First-principles data

Ga2Sr3O6 [No. 148] by r²SCAN → bulk modulus 98 GPa
FeInB2O6 [No. 148] by HSE → calculated least direct gap 3.73 eV, calculated band gap with spin-orbit coupling 3.72 eV
SnLaBa [No. 139] by r²SCAN → energy of formation -0.7 eV/atom
ordered Rb2LiIn0.125Al0.875H6 [No. 12] by r2SCANh → volume 15 Å³/atom
InZnAgTe3 [No. 20], elements: metals by r²SCAN → energy of the cheapest swap of two unlike atoms 0.13 eV
AuLi8 [No. 139] by r²SCAN → net moment 0.0 μB/atom
Ti2ScN2 (01-15) surface [No. 166] by r²SCAN → surface energy 1.6 J/m2
antiperovskite AlY3C by RPA on RPBE's orbitals, for r2SCAN+rVV10's lowest face → surface energy by the RPA 1.34 J/m²
TaZr15O32 [No. 23] by r²SCAN (remark: the magnetic order is undecided) → largest atomic moment 0.38 μB, magnetisation 0.02 T, lead of parallel spins over the best other order 0.0 meV per magnetic atom
GaCoFe3 (11-23) surface [No. 166] by r2SCAN+rVV10 → surface energy 2.6 J/m2
Ca16MnSi7O32 [P1] by r²SCAN → bulk modulus 107 GPa
Ir2MnGa [Fm-3m], pair: Ga Mn by PET-OMATPES, in a cluster expansion on structures that the potential relaxed and DFT didn't → disordering temperature by a learned potential's cluster expansion 1310 K, temperature of full disorder by a learned potential's cluster expansion 1370 K, share of antisites at 1000 K by a learned potential's cluster expansion 4.0 %, ordering energy by a learned potential's cluster expansion 41 meV per atom